First-principles data

We ran r2SCAN on Sn-site Pd (PdSn) in Ti<sub>2</sub>Sn in P6<sub>3</sub>/mmc (25% Pd) and found that its lattice constant a is 4.703 Å, its lattice constant c is 5.559 Å, its mean distance from the doped site to its 11 nearest neighbours is 2.890 Å and its change in volume per atom is -2.236 %.
When ordered MgGa<sub>4.5</sub>Al<sub>0.5</sub> in P4/mmm is calculated with r2SCAN, the lattice constant a is 4.088 Å and the lattice constant c is 12.57 Å.
We ran r2SCAN on Ga substituting for B in LaMn2BSi2 in P4/mmm (1 in 4) (remark: doubtful: the cells may be in different spin or electronic states, so their differences needn't come from the stated change) and found that its lattice constant a is 4.213 Å, its lattice constant c is 5.547 Å, its mean distance from the doped site to its 4 nearest neighbours is 2.300 Å and its change in volume per atom is 12.26 %.
When P-site Cl (ClP) in Sc<sub>2</sub>HfP<sub>2</sub> in P4/mbm (1 in 16) is calculated with r2SCAN, the lattice constant a is 7.027 Å, the lattice constant c is 3.621 Å, the mean distance from the doped site to its 9 nearest neighbours is 2.842 Å and the change in volume per atom is 0.248 %.
We ran r2SCAN on Be<sub>2</sub>Hg<sub>2</sub>STe<sub>3</sub> in Pmm2 and found that its lattice constant a is 4.107 Å, its lattice constant b is 4.175 Å and its lattice constant c is 12.23 Å.
We ran r2SCAN on Zn<sub>2</sub>InSiAs<sub>4</sub> in Fmm2 and found that its lattice constant a is 8.050 Å, its lattice constant b is 8.055 Å, its lattice constant c is 11.45 Å, its density is 5.130 g/cm³, its mean distance to the nearest neighbour is 2.420 Å and its mean distance from In to its 4 nearest neighbours is 2.627 Å.
When La<sub>2</sub>NiN<sub>2</sub> in Fmmm is calculated with r2SCAN, the lattice constant a is 5.309 Å, the lattice constant b is 5.310 Å, the lattice constant c is 12.06 Å, the density is 7.123 g/cm³, the mean distance to the nearest neighbour is 2.081 Å and the mean distance from Ni to its 2 nearest neighbours is 1.875 Å.
We ran r2SCAN on Sc-site Y (YSc) (5-fold site) in Sc<sub>2</sub>Zn<sub>2</sub>O<sub>5</sub> in R3m (1 in 8) and found that its lattice constant a is 3.372 Å, its lattice constant c is 34.16 Å, its mean distance from the doped site to its 5 nearest neighbours is 2.130 Å and its change in volume per atom is 2.123 %.